Calculated properties

| crystal | case | theory | remark | standard Gibbs energy change at 25 °C [kJ/mol] |
|---|---|---|---|---|
| the aqueous conversion of [Ta(C6H6NO6)(OH)2(H2O)] (pentagonal bipyramidal, singlet, ligand bound by 1 amine N and 3 carboxyl O) to [Ta(C6H6NO6)(OH)2(H2O)2] (dodecahedral, singlet, ligand bound by 1 amine N and 3 carboxyl O) | balanced by liquid water; ligand, in any protonation state: nitrilotriacetate | LC-ωPBE-D3(BJ)/SMD//B3LYP-D4 with no outer waters | not checked against measurements | 27.4 |
| aqueous conversion of [Hf(C6H12NO3)(OH)(H2O)2] (capped octahedral, singlet, ligand bound by 3 alcohol O and 1 amine N) to [Hf(C6H12NO3)(OH)(H2O)] (octahedral, singlet, ligand bound by 3 alcohol O and 1 amine N) | balanced by liquid water; ligand, in any protonation state: triethanolamine | ωB97M-V/SMD//B3LYP-D4 with no outer waters | not checked against measurements | 1.9 |
| aqueous conversion of [Mn(C2H6O7P2)(H2O)4]⁺ (octahedral, quintet, ligand bound by 2 phosphoryl O, protonated at alcohol O and phosphoryl O ×2) to [Mn(C2H7O7P2)(OH)(H2O)3]⁺ (octahedral, quintet, ligand bound by 2 phosphoryl O, protonated at alcohol O and phosphoryl O ×3) | balanced by liquid water; ligand, in any protonation state: 1-hydroxyethane-1,1-diphosphonate | r2SCAN-D4/SMD//B3LYP-D4 with no outer waters | not checked against measurements | 3.7 |
| aqueous conversion of [MoO(HPO4)(H2O)4] (distorted octahedral, singlet, ligand bound by 1 phosphoryl O, protonated at phosphoryl O) to [Mo(H2PO4)(OH)3(H2O)2] (octahedral, triplet, ligand bound by 1 phosphoryl O, protonated at phosphoryl O ×2) | balanced by liquid water; ligand, in any protonation state: phosphate | PBE0-D3(BJ)/SMD//B3LYP-D4 with no outer waters | not checked against measurements | -26.2 |
| aqueous conversion of [Cr(C2H7O7P2)(H2O)5]²⁺ (octahedral, quartet, ligand bound by 1 phosphoryl O, protonated at alcohol O and phosphoryl O ×3) to [Cr(C2H7O7P2)(H2O)4]²⁺ (octahedral, quartet, ligand bound by 2 phosphoryl O, protonated at alcohol O and phosphoryl O ×3) | balanced by liquid water; ligand, in any protonation state: 1-hydroxyethane-1,1-diphosphonate | PBE0-D3(BJ)/SMD//B3LYP-D4 with no outer waters | not checked against measurements | -6.9 |
| the aqueous conversion of [WO(C6H4O2)2(OH)]⁻ (octahedral, singlet, ligand bound by 4 phenolic O) to [WO2(C6H4O2)(C6H5O2)(H2O)]⁻ (octahedral, singlet, ligand bound by 3 phenolic O, protonated at phenolic O) | balanced by liquid water; ligand, in any protonation state: catecholate | ωB97M-V/SMD//B3LYP-D4 with 12 explicit outer waters and a learned potential's vibrations | not checked against measurements; unsure by about 10 kJ/mol | 2.0 |
| aqueous conversion of [Sc(H3SiO4)(OH)(H2O)4]⁺ (octahedral, singlet, ligand bound by 1 O, protonated at O ×3) to [Sc(H3SiO4)(OH)(H2O)5]⁺ (pentagonal bipyramidal, singlet, ligand bound by 1 O, protonated at O ×3) | balanced by liquid water; ligand, in any protonation state: silicate | r2SCAN-D4/SMD//B3LYP-D4 with no outer waters | not checked against measurements; a structure keeps a stray imaginary mode | 12.4 |
| aqueous conversion of [Fe(C6H12NO4)(H2O)2]²⁺ (distorted octahedral, sextet, ligand bound by 2 alcohol OH, 1 amine N and 1 carboxyl O, protonated at coordinated alcohol O ×2) to [Fe(C6H13NO4)(OH)(H2O)3]²⁺ (octahedral, sextet, ligand bound by 1 alcohol OH and 1 carboxyl O, protonated at alcohol O, amine N and coordinated alcohol O) | balanced by liquid water; ligand, in any protonation state: bicinate | PBE0-D3(BJ)/SMD//B3LYP-D4 with no outer waters | not checked against measurements | 19.1 |
| aqueous conversion of [Ba(H2SiO4)(H2O)8] (distorted capped square antiprismatic, singlet, ligand bound by 1 O, protonated at O ×2) to [Ba(H3SiO4)(OH)(H2O)6] (dodecahedral, singlet, ligand bound by 1 O, protonated at O ×3) | balanced by liquid water; ligand, in any protonation state: silicate | ωB97M-V/SMD//B3LYP-D4 with no outer waters | not checked against measurements | -2.5 |
| the aqueous conversion of [PbBr(H2O)4]⁺ (square pyramidal, singlet) to [PbBr(H2O)3]⁺ (seesaw, singlet) | balanced by liquid water | ωB97M-V/SMD//B3LYP-D4 with 12 explicit outer waters and a learned potential's vibrations | not checked against measurements; unsure by about 10 kJ/mol | 10.0 |
| aqueous conversion of [MoO2(C3H2O4)(C3H3O4)(H2O)]⁻ (distorted octahedral, singlet, ligand bound by 3 carboxyl O, protonated at carboxyl O) to [MoO2(C3H2O4)(C3H3O4)]⁻ (octahedral, singlet, ligand bound by 4 carboxyl O, protonated at carboxyl O) | balanced by liquid water; ligand, in any protonation state: malonate | LC-ωPBE-D3(BJ)/SMD//B3LYP-D4 with no outer waters | not checked against measurements | -6.8 |
| aqueous conversion of [Cu(C6H15NO3)(H2O)]²⁺ (trigonal bipyramidal, doublet, ligand bound by 3 alcohol OH and 1 amine N, protonated at coordinated alcohol O ×3) to [Cu(C6H15NO3)(H2O)2]²⁺ (octahedral, doublet, ligand bound by 3 alcohol OH and 1 amine N, protonated at coordinated alcohol O ×3) | balanced by liquid water; ligand, in any protonation state: triethanolamine | r2SCAN-D4/SMD//B3LYP-D4 with no outer waters | not checked against measurements; a structure keeps a stray imaginary mode | 2.0 |
| aqueous conversion of [Mg(C2O4)(OH)(H2O)3]⁻ (octahedral, singlet, ligand bound by 2 carboxyl O) to [Mg(C2O4)(OH)(H2O)]⁻ (tetrahedral, singlet, ligand bound by 2 carboxyl O) | balanced by liquid water; ligand, in any protonation state: oxalate | r2SCAN-D4/SMD//B3LYP-D4 with no outer waters | not checked against measurements | 18.0 |
| aqueous conversion of [Ba(C4H4O6)(OH)(H2O)5]⁻ (distorted dodecahedral, singlet, ligand bound by 2 carboxyl O, protonated at alcohol O ×2) to [Ba(C4H4O6)(OH)(H2O)4]⁻ (capped trigonal prismatic, singlet, ligand bound by 2 carboxyl O, protonated at alcohol O ×2) | balanced by liquid water; ligand, in any protonation state: L-tartrate | r2SCAN-D4/SMD//B3LYP-D4 with no outer waters | not checked against measurements | 4.6 |
| the aqueous conversion of [WOCl(OH)3(H2O)]⁻ (octahedral, doublet) to [WOCl(OH)3]⁻ (trigonal bipyramidal, doublet) | balanced by liquid water | ωB97M-V/SMD//B3LYP-D4 with 12 explicit outer waters and a learned potential's vibrations | not checked against measurements; unsure by about 10 kJ/mol | 2.0 |
| aqueous conversion of [WF2(OH)4]²⁻ (octahedral, triplet) to [WO2F2]²⁻ (square planar, singlet) | reaction balanced with liquid water | ωB97M-V/SMD//B3LYP-D4 with no outer waters | not checked against measurements | 23.0 |
| aqueous conversion of [Hg(C2H7NO)2]²⁺ (roughly seesaw, singlet, ligand bound by 2 alcohol OH and 2 amine N, protonated at coordinated alcohol O ×2) to [Hg(C2H7NO)2(H2O)2]²⁺ (seesaw, singlet, ligand bound by 2 amine N, protonated at alcohol O ×2) | balanced by liquid water; ligand, in any protonation state: ethanolamine | PBE0-D3(BJ)/SMD//B3LYP-D4 with no outer waters | not checked against measurements | 25.9 |
| aqueous conversion of [SnI(H2O)5]⁺ (pentagonal pyramidal, singlet) to [SnI(H2O)2]⁺ (trigonal pyramidal, singlet) | reaction balanced with liquid water | r2SCAN-D4/SMD//B3LYP-D4 with no outer waters | not checked against measurements; a structure keeps a stray imaginary mode | -10.0 |
| aqueous conversion of [Ce(H2NSO3)(H2O)8]²⁺ (tricapped trigonal prismatic, doublet, ligand bound by 1 sulfuryl O) to [Ce(H2NSO3)(H2O)7]²⁺ (dodecahedral, doublet, ligand bound by 1 sulfuryl O) | balanced by liquid water; ligand, in any protonation state: sulfamate | PBE0-D3(BJ)/SMD//B3LYP-D4 with no outer waters | not checked against measurements | -3.8 |
| aqueous conversion of [Hf(C5H7O2)2(OH)2(H2O)] (pentagonal bipyramidal, singlet, ligand bound by 4 carbonyl O) to [Hf(C5H7O2)2(OH)2] (octahedral, singlet, ligand bound by 4 carbonyl O) | balanced by liquid water; ligand, in any protonation state: acetylacetonate | LC-ωPBE-D3(BJ)/SMD//B3LYP-D4 with no outer waters | not checked against measurements | -21.7 |
| aqueous conversion of [Ce(C8H4O4)(H2O)8]⁺ (tricapped trigonal prismatic, doublet, ligand bound by 1 carboxyl O) to [Ce(C8H4O4)(H2O)7]⁺ (square antiprismatic, doublet, ligand bound by 1 carboxyl O) | balanced by liquid water; ligand, in any protonation state: phthalate | r2SCAN-D4/SMD//B3LYP-D4 with no outer waters | not checked against measurements; Ce's f orbital was held fixed, which can move it by several kJ/mol | -0.3 |
| the aqueous conversion of [RuO2(C4H4O6)(H2O)] (trigonal bipyramidal, triplet, ligand bound by 1 alcohol O and 1 carboxyl O, protonated at alcohol O and carboxyl O) to [RuO2(C4H4O6)(H2O)2] (octahedral, triplet, ligand bound by 1 alcohol O and 1 carboxyl O, protonated at alcohol O and carboxyl O) | balanced by liquid water; ligand, in any protonation state: L-tartrate | r2SCAN-D4/SMD//B3LYP-D4 with no outer waters | not checked against measurements | 8.4 |
| aqueous conversion of [Hf(C7H5O2)(OH)3(H2O)2] (distorted pentagonal bipyramidal, singlet, ligand bound by 2 carboxyl O) to [Hf(C7H5O2)(OH)3(H2O)3] (capped octahedral, singlet, ligand bound by 1 carboxyl O) | balanced by liquid water; ligand, in any protonation state: benzoate | r2SCAN-D4/SMD//B3LYP-D4 with no outer waters | not checked against measurements | 14.5 |
| aqueous conversion of [Fe(C2H8N2)3]³⁺ (octahedral, doublet, ligand bound by 6 amine N) to [Fe(C2H8N2)2(C2H9N2)(OH)]³⁺ (octahedral, doublet, ligand bound by 5 amine N, protonated at amine N) | balanced by liquid water; ligand, in any protonation state: ethylenediamine | LC-ωPBE-D3(BJ)/SMD//B3LYP-D4 with no outer waters | not checked against measurements | 38.0 |
| aqueous conversion of [Pb(C3H3O4)(H2O)3]⁺ (roughly square pyramidal, singlet, ligand bound by 2 carboxyl O, protonated at carboxyl O) to [Pb(C3H3O4)(H2O)2]⁺ (seesaw, singlet, ligand bound by 2 carboxyl O, protonated at carboxyl O) | balanced by liquid water; ligand, in any protonation state: malonate | ωB97M-V/SMD//B3LYP-D4 with no outer waters | not checked against measurements | -0.9 |
| aqueous conversion of [Cd(C2H8N2)2(H2O)2]²⁺ (distorted octahedral, singlet, ligand bound by 4 amine N) to [Cd(C2H8N2)2(H2O)]²⁺ (trigonal bipyramidal, singlet, ligand bound by 4 amine N) | balanced by liquid water; ligand, in any protonation state: ethylenediamine | r2SCAN-D4/SMD//B3LYP-D4 with no outer waters | not checked against measurements | 2.5 |
| aqueous conversion of [La(NH2OH)(OH)(H2O)6]²⁺ (square antiprismatic, singlet, ligand bound by 1 amine N, protonated at O on N) to [La(NH2O)(H2O)6]²⁺ (dodecahedral, singlet, ligand bound by 1 O on N and 1 amine N) | balanced by liquid water; ligand, in any protonation state: hydroxylamine | r2SCAN-D4/SMD//B3LYP-D4 with no outer waters | not checked against measurements | -3.3 |
| aqueous conversion of [Sn(CH2N5)(CH3N5)(OH)] (distorted trigonal pyramidal, singlet, ligand bound by 2 ring N, protonated at ring N) to [Sn(CH2N5)(CH3N5)(OH)(H2O)] (seesaw, singlet, ligand bound by 2 ring N, protonated at ring N) | balanced by liquid water; ligand, in any protonation state: 5-aminotetrazolate | LC-ωPBE-D3(BJ)/SMD//B3LYP-D4 with no outer waters | not checked against measurements | 37.1 |
| the aqueous conversion of [WO2(C2HO4)(C2O4)(H2O)]⁻ (distorted octahedral, singlet, ligand bound by 3 carboxyl O, protonated at carboxyl O) to [WO(C2O4)2(OH)]⁻ (octahedral, singlet, ligand bound by 4 carboxyl O) | balanced by liquid water; ligand, in any protonation state: oxalate | PBE0-D3(BJ)/SMD//B3LYP-D4 with no outer waters | not checked against measurements | -4.9 |
| aqueous conversion of [La(NO3)(OH)(H2O)6]⁺ (distorted dodecahedral, singlet, ligand bound by 1 O) to [La(NO3)(OH)(H2O)5]⁺ (dodecahedral, singlet, ligand bound by 2 O) | balanced by liquid water; ligand, in any protonation state: nitrate | ωB97M-V/SMD//B3LYP-D4 with no outer waters | not checked against measurements | -15.0 |
| aqueous conversion of [Ti(C2H3O3)(OH)(H2O)4]²⁺ (octahedral, singlet, ligand bound by 1 alcohol O, protonated at carboxyl O) to [TiO(C2H4O3)(H2O)4]²⁺ (octahedral, singlet, ligand bound by 1 carboxyl O, protonated at alcohol O and carboxyl O) | balanced by liquid water; ligand, in any protonation state: glycolate | ωB97M-V/SMD//B3LYP-D4 with no outer waters | not checked against measurements | 8.0 |
| aqueous conversion of [WO(C7H4O3)(OH)2(H2O)] (octahedral, singlet, ligand bound by 1 carboxyl O and 1 phenolic O) to [WO2(C7H5O3)(OH)(H2O)] (octahedral, singlet, ligand bound by 1 carboxyl O and 1 phenolic O, protonated at carboxyl O) | balanced by liquid water; ligand, in any protonation state: salicylate | ωB97M-V/SMD//B3LYP-D4 with 12 explicit outer waters and a learned potential's vibrations | not checked against measurements; unsure by about 10 kJ/mol | 14.0 |